DFT results

compound; system; theory; remark; avg. ICOHP (Rh–Rh back bonds, intact), before modification, surface Rh binding 1 added S [eV]; avg. ICOHP (Rh–Rh back bonds, intact), after modification, surface Rh bound to 1 added S [eV]
initially unpassivated rhodium (111) surface with sulfur adsorbed to an areal density of 5.4 atoms/nm²; A = 0.75 nm² per surface cell; r²SCAN+rVV10; "from a provisional projection; r2SCAN+rVV10's magnetism here may be an artefact"; -1.27; -1.15